{"formula": "lanthanum oxytelluride", "sg": "I4/mmm", "xc": "DFT (r2SCAN)", "magnetization M [μB/atom]": 0.00}
{"formula": "RhGe2Se6", "sg": "P-31m", "xc": "DFT (r2SCAN)", "magnetization M [μB/atom]": 0.00}
{"formula": "Mn2NiBi2", "sg": "P-4m2", "xc": "DFT (r2SCAN)", "magnetization M [μB/atom]": 1.65}
{"formula": "AgPdZr2F11", "sg": "C2/m", "xc": "DFT (r2SCAN)", "magnetization M [μB/atom]": 0.00}
{"formula": "LiFeSi", "sg": "P21/m", "xc": "DFT (r2SCAN)", "magnetization M [μB/atom]": 0.00}
{"formula": "PbBe4O5", "sg": "P-421m", "xc": "r2SCAN+rVV10", "magnetization M [μB/atom]": 0.00}
{"formula": "Na2Ta3W6H10", "sg": "I4/mmm", "xc": "DFT (r2SCAN)", "magnetization M [μB/atom]": 0.00}
{"formula": "iron(III) phosphate", "sg": "Pna21", "xc": "DFT (r2SCAN)", "magnetization M [μB/atom]": 0.00}
{"formula": "V4WGaC4", "sg": "P-6m2", "xc": "DFT (r2SCAN)", "magnetization M [μB/atom]": 0.00}
{"formula": "Si6I7Br7", "sg": "P1", "xc": "r2SCAN+D4", "magnetization M [μB/atom]": 0.00}
{"formula": "Ba4Nb2O9", "sg": "P-3m1", "xc": "hybrid DFT (HSE06)", "magnetization M [μB/atom]": 0.00}
{"formula": "Gd2ONF", "sg": "P2/m", "xc": "DFT (r2SCAN)", "magnetization M [μB/atom]": 0.00}
{"formula": "SrZnSn", "sg": "P63/mmc", "xc": "DFT (r2SCAN)", "magnetization M [μB/atom]": 0.00}
{"formula": "CuMn2InTe4", "sg": "I-42m", "xc": "DFT (r2SCAN)", "magnetization M [μB/atom]": 0.00}
{"formula": "MnO3Cl", "sg": "Cmc21", "xc": "DFT-PBE", "magnetization M [μB/atom]": 0.00}
{"formula": "Ir3Sn", "sg": "Pm-3m", "xc": "DFT-PBE", "magnetization M [μB/atom]": 0.00}
{"formula": "manganese(IV) oxide", "sg": "I4/m", "xc": "DFT (r2SCAN)", "magnetization M [μB/atom]": 0.00}
{"formula": "HoYSc2O6", "sg": "Amm2", "xc": "optB86b-vdW", "remark": "4f moments left out", "magnetization M [μB/atom]": 0.00}
{"formula": "Eu3B2N4", "sg": "Immm", "xc": "DFT (r2SCAN)", "magnetization M [μB/atom]": 2.33}
{"formula": "Ba6Zn5Al2Si7", "sg": "P3m1", "xc": "DFT (r2SCAN)", "magnetization M [μB/atom]": 0.00}
{"formula": "NaSc2NbO6", "sg": "R3", "xc": "r2SCANh", "magnetization M [μB/atom]": 0.00}
{"formula": "Ba2Bi2Nb3O12", "sg": "I4/mmm", "xc": "DFT (r2SCAN)", "magnetization M [μB/atom]": 0.00}
{"formula": "LaIr4B4", "sg": "P42/n", "xc": "DFT-PBE", "magnetization M [μB/atom]": 0.00}
{"formula": "cubic BaNbO3", "xc": "DFT (r2SCAN)", "magnetization M [μB/atom]": 0.00}